First-principles data

aqueous [Sn(OH)5(H2O)]⁻, octahedral, singlet
functional: ωB97M-V/SMD//B3LYP-D4 with no outer waters
IAO partial charge of Sn: 1.93 e
mean partial charge per coordinated hydroxide in the intrinsic atomic orbital basis: -0.61 e
q_IAO(H2O ligand): 0.14 e
charge of the most positive hydrogen atom in the intrinsic atomic orbital basis: 0.430 e

TaCl3 on Si-terminated TaSi2(10-12)
functional: rev-vdW-DF2
remark: this method missed its lab check on binding energies; the surface itself rearranges
harmonic free energy of adsorption at 10 Pa and 200 °C: -2.90 eV
harmonic free energy of adsorption at 10 Pa and 300 °C: -2.63 eV
harmonic free energy of adsorption at 10 Pa and 400 °C: -2.35 eV

clean Ru(0001), reaction MoO2Cl2 → MoO2Cl2* (between the inhibitors) at a full inhibitor layer of (dimethylamino)trimethylsilane (bound by SiMe3(NMe2) → SiC5H14N* + ½ H2; 1.9 per nm²), 1.57 nm² supercell, gas pressure 10 Pa
functional: transition-state theory on optB88-vdW//r2SCAN+rVV10
remark: not checked against measurements; a lower path may exist; from a constrained structure, not a true saddle; the inhibitors move aside, over an unknown barrier; the product can fall back, so it assumes a further step that takes 1 s; the top may be a constrained point on the way into the layer; with estimated vibrations
log10 of the net turnover frequency in s⁻¹ at 250 °C, neglecting competing reactions: 4.1
log10 of the net turnover frequency in s⁻¹ at 400 °C, neglecting competing reactions: 2.5
log10 of the net turnover frequency in s⁻¹ at 550 °C, neglecting competing reactions: -0.4

polar orthorhombic (Pca21) HfO2 with Y on 12.5% of the cation sites and Nb on 12.5% of the cation sites, stress-free, one quasi-random Hf24Y4Nb4O64 cell, uniform polarization reversal through the tetragonal structure
functional: r2SCAN+rVV10
mean anion displacement between the two polarization states, relative to the cations: 0.569 Å
effective charge of an anion over its travel: -1.97 e